Computed values

We ran PET-MAD-S 1.6 (machine-learned potential) on monoclinic PbLaAgSe3 in P2_1/m, no. 11 (remark: without LO-TO splitting) and found that its ω_max(Γ) is 163 cm^-1.